Li4Zn3Si2O8(O2) (C2221) by DFT (r2SCAN) => V/N 10.4 Å³ per atom
V(110) on HfO2(210) (polar orthorhombic hafnia structure) by r2SCAN+rVV10 => interface spacing 1.38 Å